DFT results

Mn6 S1 Te5 (R3) / HSE / calculated band gap 1.66 eV
Te4 Ti3 (R-3), under biaxial strain of +2% in the (0001) plane, other dimensions fixed / LDA / calculated band gap 0.00 eV
C₆H₁₈B₃Cl₆N₃Pb₃ (R3c) / HSE06+D3(BJ) / calculated smallest direct gap 4.439 eV / shear modulus (Hill average) 6.40 GPa / Young's modulus (Hill average) 16.33 GPa / elastic constant C11 26.71 GPa / elastic constant C12 7.80 GPa / elastic constant C13 7.04 GPa
Cr3 Ni1 (Cmmm) / GGA-PBEsol / transverse speed of sound in a polycrystal 3.469 km/s / elastic Debye temperature 522.3 K